Simulation summary

tetragonal Sc10Ag8TlCd [I4/mmm]
functional: vdW-DF2
V/N: 22.1 Å^3/atom

tetragonal Pt8Ag [I4/mmm]
functional: PET-OMAD-S (machine-learned potential)
V/N: 15.3 Å^3/atom

tetragonal Ti4TaCo5 [P4/mmm]
functional: PET-OMat-S (machine-learned potential)
V/N: 13.4 Å^3/atom

orthorhombic Sc6Ir5 [Immm]
functional: BEEF-vdW
V/N: 18.2 Å^3/atom

monoclinic TiAlV2C4 [C2/m]
functional: MACE-MPA-0 (machine-learned potential)
V/N: 9.4 Å^3/atom

monoclinic TiP4 [C2/c]
functional: r²SCAN
V/N: 17.2 Å^3/atom

monoclinic Mg6TeSe5 [C2/m]
functional: LAK
V/N: 21.8 Å^3/atom

monoclinic Sc2SbSe [C2/m]
functional: r²SCAN+D3(BJ)+SOC
V/N: 22.4 Å^3/atom

orthorhombic Ni2AgSn [Ama2]
functional: r²SCAN
V/N: 14.5 Å^3/atom

monoclinic BaSrNb4O12 (SBN50) [P2/m]
functional: r²SCAN
V/N: 13.6 Å^3/atom

GdCoC2 [Cc]
functional: GGA-PBEsol
V/N: 11.9 Å^3/atom

hexagonal Ni3In
functional: SevenNet-l3i5 (machine-learned potential)
V/N: 13.1 Å^3/atom

trigonal Sn3Sb2Se6 [P-31m]
functional: PET-MAD-S 1.6 (machine-learned potential)
V/N: 28.8 Å^3/atom

hexagonal Y2LuScO6 [P-6m2]
functional: r²SCAN
V/N: 14.1 Å^3/atom

tetragonal Cu2MoTe4 [P-42m]
functional: rev-vdW-DF2
V/N: 28.0 Å^3/atom

monoclinic RbNaCdO2 [C2/c]
functional: SevenNet-0 (machine-learned potential)
V/N: 18.9 Å^3/atom

monoclinic Cu4Zn3 [C2/m]
functional: GGA-PBEsol
V/N: 12.2 Å^3/atom

cubic KAt (potassium astatide) [Fm-3m]
functional: HSE
V/N: 49.2 Å^3/atom

ZrMnRhGe [F-43m]
functional: SevenNet-l3i5 (machine-learned potential)
V/N: 15.0 Å^3/atom

Ta2Ni3Rh [Amm2]
functional: optPBE-vdW
V/N: 14.0 Å^3/atom

monoclinic TaNbAs2Se2 [C2/c]
functional: GGA-PBEsol
V/N: 18.4 Å^3/atom

tetragonal CaPdGa2Ge [I4mm]
functional: vdW-DF3-opt1
V/N: 18.9 Å^3/atom

monoclinic MgPb4S4Se [C2/m]
functional: MACE-MPA-0 (machine-learned potential)
V/N: 26.2 Å^3/atom

trigonal MgTlO6I [P312]
functional: r²SCAN
V/N: 12.1 Å^3/atom

hexagonal Sc2MnNi3 [P6_3/mmc]
functional: r²SCAN
remark: doubtful
V/N: 14.3 Å^3/atom

Co4PtNi2 [R3m]
functional: MACE-MPA-0 (machine-learned potential)
V/N: 11.9 Å^3/atom

rhombohedral RbNbI6 [R-3]
functional: r²SCAN
V/N: 42.6 Å^3/atom

NiPO4 [I41md]
functional: GGA-PBEsol
V/N: 8.4 Å^3/atom

tetragonal MgCd3Sc6Ag2 [I4mm]
functional: r²SCAN
V/N: 21.4 Å^3/atom

CaMg5AlGa [C2/c]
functional: HSE03
V/N: 23.8 Å^3/atom

rhombohedral Pt3Ag2 [R-3m]
functional: r²SCAN
V/N: 15.9 Å^3/atom

monoclinic Cd4TeS2Se [Cm]
functional: r²SCAN
V/N: 28.6 Å^3/atom